Calculations on AlHSe (Pnnm) with r2SCAN+rVV10 yield a magnetic moment of 0.00 μB per atom.

With DFT (r2SCAN), we obtain for Tm2AgGe3 (P6/mmm) (remark: 4f moments left out) a magnetic moment of 0.00 μB per atom.